Computed values

| formula | symmetry | functional | remark | result |
|---|---|---|---|---|
| Pb₂Ni₂BaO₇ | I4/mmm | SevenNet-0 (machine-learned potential) | not the ground state | shear modulus (Hill average) 51.62 GPa; Young's modulus (Hill average) 136.5 GPa; elastic constant C11 216.8 GPa; elastic constant C12 80.79 GPa; elastic constant C13 85.89 GPa; elastic constant C33 209.4 GPa |
| Ga₂AlInO₆ | Cm | SevenNet-0 (machine-learned potential) | - | shear modulus (Hill average) 57.26 GPa; Young's modulus (Hill average) 151.8 GPa; highest zone-centre vibration of the computed cell 696.6 cm⁻¹; energy of mixing from InAl3O6 and InGa3O6 in the Cm structure 5.894 meV/atom; Poisson's ratio (Hill average) 0.326; longitudinal speed of sound in a polycrystal 6.367 km/s |
| Ti2VRh9 | P-3m1 | MACE-MPA-0 (machine-learned potential) | - | shear modulus (Hill average) 123.4 GPa; Young's modulus (Hill average) 315.1 GPa; highest zone-centre vibration of the computed cell 235.8 cm⁻¹; energy of mixing from TiRh3 and VRh3 in the Pm-3m structure 3.956 meV/atom; Poisson's ratio (Hill average) 0.277; longitudinal speed of sound in a polycrystal 6.194 km/s |
| Al₆AgTi | P4/mmm | PET-OMAD-S (machine-learned potential) | doubtful: the cell is unstable against strain in DFT | shear modulus (Hill average) 23.13 GPa; Young's modulus (Hill average) 64.09 GPa; elastic constant C11 168.5 GPa; elastic constant C12 67.16 GPa; elastic constant C13 51.78 GPa; elastic constant C33 160.1 GPa |
| Au₂Sr₂PAs | P6̄m2 | PET-OMat-S (machine-learned potential) | - | shear modulus (Hill average) 32.69 GPa; Young's modulus (Hill average) 82.85 GPa; elastic constant C11 132.2 GPa; elastic constant C12 54.77 GPa; elastic constant C13 28.82 GPa; elastic constant C33 75.27 GPa |
| NaKInGaF6 | F-43m | LDA | - | shear modulus (Hill average) 23.54 GPa; Young's modulus (Hill average) 62.53 GPa; highest zone-centre vibration of the computed cell 552.1 cm⁻¹; Poisson's ratio (Hill average) 0.329; longitudinal speed of sound in a polycrystal 4.547 km/s; transverse speed of sound in a polycrystal 2.298 km/s |
| AlMg₂LiO₄ | I4̄2m | MACE-MPA-0 (machine-learned potential) | - | shear modulus (Hill average) 50.57 GPa; Young's modulus (Hill average) 130.2 GPa; elastic constant C11 138.1 GPa; elastic constant C12 74.59 GPa; elastic constant C13 89.35 GPa; elastic constant C33 135.6 GPa |
| Y₂TeS | R3m | PET-MAD-S 1.6 (machine-learned potential) | - | shear modulus (Hill average) 44.46 GPa; Young's modulus (Hill average) 110.8 GPa; elastic constant C11 119.2 GPa; elastic constant C12 36.56 GPa; elastic constant C13 54.43 GPa; elastic constant C33 128.1 GPa |